Tl18VO4(PO4)5 (space group P3, trigonal) | r2SCAN+rVV10 | density ρ 7.88 g/cm^3 | decomposition energy ΔEd (compound minus competing phases) 1 meV/atom | cohesion energy 4.47 eV/atom